Computed values

Crystal	Symmetry	System	Functional	Density of states within about 0.2 eV of the Fermi energy [states/eV per atom]	Largest local magnetic moment (spin contribution) [μB]
CrCu3	Pmmn	biaxially strained by +1% in the (001) plane	r2SCAN	0.432	3.623